Calculated properties

| Compound | Space group | Case | Theory | Remark | Result |
|---|---|---|---|---|---|
| SiO₂ (amorphous, Si-CH₃ coverage 4.1 nm⁻²) | - | etch step (*O)3Si(CH3) + HF(g) + H2O(g) → (*O)2SiF(CH3) + *OH + H2O(g) (HF breaking the Si-O back bond, with H2O as the proton's relay), at the Si that starts bonded to O at 1.62, O at 1.64, O at 1.67 and C at 1.85 Å, whose 1.62 Å bond breaks, 1.45 nm² cell | RPBE//r2SCAN+rVV10 | r2SCAN+rVV10 missed its lab check on barriers; may include the release of crowding strain; one patch of a glass that a learned potential made; one site of one small amorphous model | E_a (from the adsorbed state) 1.27 eV; transition-state energy relative to the separated reactants 0.75 eV; reverse barrier from the adsorbed products 0.86 eV |
| elementary step Ta(NH₂)Cl₄* → Ta(NH₂)Cl₃* + Cl* on the N-terminated (10-11) surface of ε-phase TaN | - | - | RPBE//rev-vdW-DF2 | a bond is so stretched that an adsorbate may be little more than its pieces | energy barrier for the surface reaction from the adsorbed initial state 0.07 eV |
| gas-phase reaction Ru(cyclo[CHCHCHCHN])(EtCp) + Si(OH)4 → Ru(cyclo[CHCHCHCHN])(OSi(OH)3) + EtCpH | - | second reactant: a molecular model of a silanol, in a model with no Si-H; surface modeled: silica; EtCpH: 1-ethylcyclopentadiene | PBE0-D3(BJ)//ωB97X-D3(BJ) | not checked against measurements; the new group bends back onto the metal, which a surface may not allow | heat of reaction ΔH at 298 K 237.1 kJ/mol |
| pair of neutral Hf and Os atoms in vacuum | - | lowest electronic state found, positive if the Os end is positive | scalar-relativistic r2SCAN | - | dipole moment μ at an interatomic distance of 0.45 Å 0.27 D; dipole moment μ at an interatomic distance of 0.5 Å -1.08 D; dipole moment μ at an interatomic distance of 0.6 Å -0.53 D; dipole moment μ at an interatomic distance of 0.7 Å -4.99 D; dipole moment μ at an interatomic distance of 0.8 Å -3.75 D; dipole moment μ at an interatomic distance of 0.9 Å -0.95 D |
| fluorine incorporated in place of oxygen in an amorphous In-Ga-O network (In-to-Ga ratio of 2 to 1) | - | at an O site originally bonded to Ga at 1.81 Å, In at 2.14 Å, In at 2.28 Å | r2SCAN | a learned potential made the glass; not checked against measurements; one site in one model; in a larger cell the conduction band may take its electrons | trap depth E_c − E_t (+/-) -1.81 eV |
| 2H-AlN | - | La incorporated on the Al sublattice (La(Al)), neutral | r2SCAN | - | separation between the lanthanum atom and each of its 3 nearest nitrogen atoms 2.26 Å; La–N stretching force constant for the 3 nearest N neighbors 9.7 eV/Å²; 4th shortest La–N interatomic distance 2.32 Å; La–N stretching force constant for the 4th nearest N atom 7.6 eV/Å² |
| the gas-phase reaction Ge2H6 + H2O → GeH3(OH) + GeH4 | - | - | ωB97M(2)//PBE0-D3(BJ) | not checked against measurements; the barrier from the reactants' complex may be much higher | enthalpy of activation, ΔH‡, at T = 298 K for a single step, with separated reactants as the zero of enthalpy 196.8 kJ/mol |
| cubic Y2O3 | Ia-3 | vacancy of O, charge -1, spin 1/2, about C1 symmetry, nucleus: O with 4 Y at 2.21 to 2.33 Å, 2.33 Å from the atom with the most spin | HSE06 | - | ¹⁷O isotropic hyperfine coupling constant -7.12 MHz; electron–nuclear dipolar coupling constant T for ¹⁷O (A∥ = A_iso + 2T) -2.59 MHz; ¹⁷O quadrupole coupling constant -1.01 MHz; asymmetry parameter η 0.89; Voronoi atomic spin population ρ 0.055 electrons; s contribution to the site's PAW-sphere spin magnetisation 0.001 electrons |
| the gas-phase reaction CF2 → CF + F | - | - | a collision-limit estimate on ωB97M-V//PBE0-D3(BJ) | not checked against measurements | common logarithm of an upper bound on the high-pressure-limit rate constant in s⁻¹ at 200 °C -40.7; common logarithm of an upper bound on the high-pressure-limit rate constant in s⁻¹ at 300 °C -30.6; common logarithm of an upper bound on the high-pressure-limit rate constant in s⁻¹ at 400 °C -23.5 |
| Al | Fm-3m | isolated [100] wire in vacuum, 2.35 nm in diameter,, 109 atoms per repeat, 300 K, current along the wire | r2SCAN | not checked against measurements; the k-mesh may miscount a channel | conductance in the ballistic limit 60.1 G₀; ballistic electrical conductance divided by cross-section area 1.07 ×10¹⁵ S/m²; Sharvin conductance per unit area relative to the bulk value 0.728; bulk-normalized conductivity (CRTA, same τ as bulk) 0.557 |
| overlayer of CH₃ on Si-terminated CoSi₂(111) | - | 1.12 nm² cell | RPBE//rev-vdW-DF2 | not checked against measurements; the surface itself rearranges; at best metastable in rev-vdW-DF2; a forced packing, past saturation | average E_ads at 13.5 adsorbates/nm², negative for exothermic adsorption -0.49 eV |
| gaseous Al(PH3)⁻ | - | triplet, anion of: (phosphine)aluminium | B2GP-PLYP-D3(BJ)//ωB97X-D3(BJ) | the singlet is spin-contaminated, so the true gap is probably about twice this | singlet energy relative to the triplet (without ZPE) 0.12 eV |
| amorphous InGaZnO4 of low density (5.24 g/cm³) | - | Zn atom (bonded to 4 O; 3.98 Å from the defect) at an O vacancy holding one H (charge +1; as H on metal; the missing O was bonded to 1 In, 1 Ga and 1 Zn; nearest metals Zn at 1.8 Å, In at 2.0 Å, Ga at 2.8 Å, Zn at 3.0 Å and Zn at 3.3 Å) | r2SCAN | not checked against measurements; a learned potential made the glass; the structure isn't a minimum in HSE06; without the cell's charged background, about 0.2 eV higher per unit of positive charge; with the core hole its sign may differ | initial-state Zn 1s core-level shift (CLS) from the mean Zn binding energy in the defect-free film -0.37 eV; Zn 1s binding energy shift in the initial-state approximation, relative to the same atom without the defect -0.07 eV |
| the gas-phase dissociative ionization e⁻ + ReOCl2 → ReOCl⁺ + Cl + 2 e⁻ | - | - | B2GP-PLYP-D3(BJ)//ωB97X-D3(BJ) | not checked against measurements | thermochemical onset at 0 K 13.44 eV |
| the first transition state in the aqueous cleavage of the B-O bond of B(OH)2-OSi(OH)3 (a cluster model of borosilicate glass) by HCl | - | 3 further explicit waters, etchant at 1 mol/L, its parts already together, associative path; at this point: B-Cl forms | ωB97M-V/SMD//B3LYP-D4 | - | Wiberg bond index of the B–O bond to the leaving group 0.91; IAO charge on the central B atom 0.87 e; IAO charge q(O) of the leaving atom -0.87 e; Wiberg bond index (WBI) for the incipient B–Cl bond 0.33 |
| gaseous LaC12H42N3Si6 in the saturated vapor over solid La2(C4H14NSi2)6 (C4H14NSi2 has SMILES C[SiH](C)[N-][SiH](C)C) | - | molecular crystal, space group P-1, 2 formula units per primitive cell | rev-vdW-DF2 | this method missed its lab check on differences between like compounds; melting and decomposition are ignored; this method overstates metal-organics' vapor pressures, on average over tenfold; this functional's sublimation energies depend on the pseudopotentials | mole fraction in the saturated vapor at a total pressure of 1 Torr 1 |